With DFT (r2SCAN), we obtain for an O atom (bonded to 2 In and 1 Ga at 1.81 to 2.23 Å) in low-density a-InGaZnO4 (ρ = 5.53 g/cm³) (quenched structure 5, no defects) (remark: such values missed their lab check; a learned potential made the glass) an electric quadrupole coupling constant C_Q of the O-17 nucleus of 5.39 MHz and an EFG asymmetry parameter η of 0.49.

With HSE06 on r2SCAN geometries, we obtain for an O atom (neighbours Zn at 1.92 Å (which has 4 O), In at 2.03 Å (6 O), In at 2.13 Å (6 O); 3.4 Å from the defect) at an O vacancy (charge 0; the missing O was bonded to 2 In and 2 Zn; nearest metals In at 1.3 Å, In at 1.8 Å, Zn at 2.3 Å, Zn at 2.7 Å and Ga at 3.5 Å) in amorphous In-Ga-Zn oxide (In:Ga:Zn = 2:1:1) (remark: such values missed their lab check; a learned potential made the glass; includes a lasting rearrangement of the glass) an electric quadrupole coupling constant C_Q of the O-17 nucleus of 5.31 MHz and an EFG asymmetry parameter η of 0.60.

Calculations on an O atom (bonded to 1 In and 2 Ga; 3.93 Å from the defect) at an O vacancy holding one H (charge +1; as H on metal; the missing O was bonded to 1 Ga and 3 Zn; nearest metals Zn at 1.7 Å, Zn at 1.9 Å, Zn at 2.1 Å, Ga at 2.7 Å and In at 3.5 Å) in a-InGaZnO (In:Ga:Zn = 1:2:1) with DFT (r2SCAN) (remark: such values missed their lab check; a learned potential made the glass) yield an electric quadrupole coupling constant C_Q of the O-17 nucleus of 4.59 MHz and an EFG asymmetry parameter η of 0.41.

Calculations on an O atom (neighbours Zn at 1.89 Å (which has 3 O), In at 2.09 Å (4 O), In at 2.13 Å (6 O); 3.0 Å from the defect) at an O vacancy holding one H (charge -1; as H on metal; the missing O was bonded to 1 In and 3 Zn; nearest metals Zn at 2.0 Å, Zn at 2.1 Å, Zn at 2.4 Å, In at 2.5 Å and Zn at 3.1 Å) in amorphous In-Zn oxide (In:Zn = 1:3) with LAK on r2SCAN geometries (remark: such values missed their lab check; a learned potential made the glass; it may ionize in a larger cell; metals trap two of the electrons, and in HSE06 such forms are almost never as stable as charge +1; includes a lasting rearrangement of the glass) yield an electric quadrupole coupling constant C_Q of the O-17 nucleus of 4.53 MHz and an EFG asymmetry parameter η of 0.75.

Calculations on an O atom (bonded to 3 Ga; 2.92 Å from the defect) at an O vacancy (charge +2; the missing O was bonded to 3 Ga; nearest metals Ga at 2.0 Å, Ga at 2.2 Å, Ga at 2.3 Å, Ga at 3.2 Å and Ga at 3.9 Å) in amorphous InGaO_x (In/Ga = 1/5) with DFT (r2SCAN) (remark: such values missed their lab check; a learned potential made the glass) yield an electric quadrupole coupling constant C_Q of the O-17 nucleus of 5.54 MHz and an EFG asymmetry parameter η of 0.37.

Calculations on an O atom (bonded to 3 Ga; 2.58 Å from the defect) at an O vacancy holding one H (charge -1; as H on metal; the missing O was bonded to 4 Ga; nearest metals Ga at 1.9 Å, Ga at 2.1 Å, Ga at 2.2 Å, Ga at 2.3 Å and Ga at 3.2 Å) in Ga2O3 in the amorphous phase with HSE06 on r2SCAN geometries (remark: such values missed their lab check; a learned potential made the glass; metals trap two of the electrons, and in HSE06 such forms are almost never as stable as charge +1) yield an electric quadrupole coupling constant C_Q of the O-17 nucleus of 5.33 MHz.

With DFT (r2SCAN), we obtain for an O atom (bonded to 2 In and 1 Zn; 3.55 Å from the defect) at interstitial H (charge +1; as a hydroxyl; nearest metals Zn at 2.5 Å, Zn at 2.6 Å, Ga at 2.7 Å, In at 2.7 Å and In at 2.9 Å) in amorphous In-Ga-Zn oxide (In:Ga:Zn = 2:2:1) (remark: such values missed their lab check; a learned potential made the glass) an electric quadrupole coupling constant C_Q of the O-17 nucleus of 4.90 MHz and an EFG asymmetry parameter η of 0.39.

Calculations on an O atom (bonded to 3 In; 2.75 Å from the defect) at an O vacancy holding one H (charge -1; as H on metal; the missing O was bonded to 3 In; nearest metals In at 1.4 Å, In at 1.9 Å, In at 2.3 Å, In at 3.1 Å and In at 3.8 Å) in In2O3 in the amorphous phase with DFT (r2SCAN) (remark: such values missed their lab check; a learned potential made the glass; metals trap two of the electrons, and in HSE06 such forms are almost never as stable as charge +1) yield an electric quadrupole coupling constant C_Q of the O-17 nucleus of 4.27 MHz and an EFG asymmetry parameter η of 0.37.